DFT results

crystal & symmetry & method & formation energy [eV/atom] \\
\hline
Rh$_3$Si$_4$ & #62 & r2SCAN & -0.74 \\
Sc$_4$As$_3$S & #166 & r²SCAN+rVV10 & -1.76 \\